formula  symmetry  system  theory  remark  result
Al-substituted Ga0.75Sc0.25N in the rocksalt structure (Al cation-site fraction 16.7%)  -  stress-free, Ga28Sc12Al8N48 SQS supercell, one configuration  r2SCAN+rVV10  -  effective coordination number of N 5.9; mean bond length of N 2.124 Å
wurtzite GaN with Y on 33.3% of the cation sites  -  (0001) film at +1% biaxial strain, one quasi-random Ga32Y16N48 cell, single domain  r2SCAN meta-GGA  the same calculation in r2SCAN+rVV10 missed its lab check  piezoelectric constant d33,f of a clamped film (along its normal) 9.65 pm/V
m-HfO2(-111) surface with mixed hydroxylation, 2.3 bridging and 2.3 terminal OH per nm²  -  reaction O-H* + Si(nPr)Cl3 → O-Si(nPr)Cl2* + HCl (first ligand exchange), 1.31 nm² simulation cell  rev-vdW-DF2//r2SCAN+rVV10  r2SCAN+rVV10 missed its lab check on barriers; a lower path may exist  activation barrier (from the start of the path) 0.42 eV; transition-state energy (relative to the separated reactants) 0.15 eV; reverse barrier (from an intermediate) 1.75 eV; overall barrier (largest rise from any state to a later one, desorption included) 0.75 eV
HfO2 (polar orthorhombic, Pca2_1) co-doped with Y on 6.25% and Gd on 6.25% of cation sites, with charge-compensating vacancies on 3.12% of the O sublattice  -  zero stress, single Hf28Y2Gd2O62 SQS, single domain, axis 1 ∥ long axis, axis 3 ∥ P (fluorite reference)  r2SCAN+rVV10  not checked against measurements  piezoelectric constant e33 -0.85 C/m²; piezoelectric constant e31 -0.39 C/m²; piezoelectric constant e32 -1.12 C/m²; piezoelectric constant e15 0.15 C/m²; piezoelectric constant e24 0.64 C/m²
polar orthorhombic HfO2 with Zr substituting for 25% of the cations  -  at zero stress, one Hf24Zr8O64 SQS realization, spatially uniform switching, roles of polar and spacer layers exchanged  r2SCAN+rVV10  not checked against measurements; another path to the same state is lower  switching barrier 95.2 meV per formula unit
GaN  P63mc  threading edge (a-type) dislocation, Burgers vector 1/3⟨11-20⟩, line along [0001], glide plane (1-100), core structure: 5/7 ring, dipole array with cores 17 Å apart  dielectric-dependent r2SCAN hybrid on r2SCAN geometries  not checked against measurements  line energy (core and elastic parts) 2.411 eV/Å
amorphous In-Ga-Zn oxide (In:Ga:Zn = 4:2:3)  -  O atom (bonded to 2 In and 2 Zn; 3.50 Å from the defect) at interstitial H (charge +1; as a hydroxyl; nearest metals Zn at 2.2 Å, Zn at 2.6 Å, In at 2.6 Å, In at 2.7 Å and In at 2.8 Å)  r2SCAN meta-GGA  not checked against measurements; a learned potential made the glass; without the cell's charged background, about 0.2 eV higher per unit of positive charge; with the core hole its sign may differ  initial-state O 1s binding-energy shift (relative to its element's mean in the defect-free film) 0.23 eV; initial-state O 1s binding-energy shift (relative to the same atom without the defect) 0.07 eV
TiB2  P6/mmm  dissolved W, rich limits set by the pure elements or spontaneous vacancies, ignoring other compounds  optB86b-vdW on r2SCAN geometries  the same calculation in r2SCAN missed its lab check; may not be converged with the cell's size; this route is in doubt  equilibrium activation energy of diffusion by Ti vacancies, from its most stable site (Ti-rich) 12.31 eV; equilibrium activation energy of diffusion by Ti vacancies, from its most stable site (B-rich) 9.02 eV